crystal  system  functional  remark  result
hydroxylated monoclinic ZrO2 (001) facet with 7.5 μ-OH groups per nm²  O atom (in C2H3O2; bonded to C, and to Zr of the surface) of reacted acetic acid (split into C2H3O2 (on Zr) and H (on O)), surface concentration Γ = 0.93 nm⁻²  r2SCAN+rVV10  other products may be lower  bond length O-C 1.28 Å; bond length O-Zr (to the surface) 2.19 Å; height above the adsorbate-free surface's top heavy atom 0.8 Å
hydroxylated anatase TiO2(001), with 4.7 terminal OH per nm²  O atom (in C3H8O2Ti; bonded to C and Ti) of the adsorbed product of the step (O)2Ti(OiPr)2* + H2O → (O)2Ti(OH)(OiPr)* + iPrOH (earlier: Ti(OiPr)4 binds at O-H and loses OiPr as iPrOH, then the grafted group loses OiPr as iPrOH to another O-H), coverage 0.78 per nm²  r2SCAN+rVV10  the real surface's full reconstruction is left out; the product may have lower forms  bond length O-C 1.43 Å; bond length O-Ti 1.77 Å; height above the adsorbate-free surface's top heavy atom 2.3 Å
bare (111)-oriented aluminum surface  O atom (in C5O5W; bonded to C; one of 5 alike) of the adsorbed product of the step W(CO)6 → W(CO)5* + CO*, surface concentration Γ = 0.91 nm⁻²  r2SCAN+rVV10  the product may have lower forms  bond length O-C 1.15 Å; height above the adsorbate-free surface's top heavy atom 3.2 Å
bare C54-TiSi2(001)  O atom (in CH3O; bonded to C, and to Ti of the surface) of reacted SiMe3(OMe) (split into C3H9Si (on Si and Ti) and CH3O (on Ti)), coverage 0.64 per nm²  r2SCAN+rVV10  the thin slab distorts; the surface is metastable, as it has a lower form; other products may be lower  bond length O-C 1.39 Å; bond length O-Ti (to the surface) 1.81 Å; height above the adsorbate-free surface's top heavy atom 1.9 Å
hydroxylated α-Al2O3(0001) (15.3 bridging OH/nm²)  O atom (in C6H14O3V; bonded to C and V; accepting an H bond from O; one of 2 alike) of the adsorbed product of the step O-H* + VO(OiPr)3 → O-VO(OiPr)2* + iPrOH, surface concentration Γ = 0.73 nm⁻²  r2SCAN+rVV10  the product may have lower forms  bond length O-C 1.43 Å; bond length O-V 1.79 Å; hydrogen-bond length from H to its acceptor (accepted from O) 1.89 Å; height above the adsorbate-free surface's top heavy atom 2.4 Å
bare (100)-oriented copper surface  O atom (in C6H5CoO; bonded to C, and to Cu of the surface) of the adsorbed product of the step CoCp(CO)2 → Co(C5H5)(CO)* + CO*, surface concentration Γ = 0.99 nm⁻²  r2SCAN+rVV10  the product may have lower forms  bond length O-C 1.20 Å; bond length O-Cu (to the surface) 2.34 Å; height above the adsorbate-free surface's top heavy atom 2.1 Å
4H-SiC  magnesium–oxygen defect pair (Mg_Si–O_i), 4H host, defect with charge +1 and Cs point-group symmetry  PBEsol at r2SCAN's lattice  -  bond length O-C (at the defect) 1.325 Å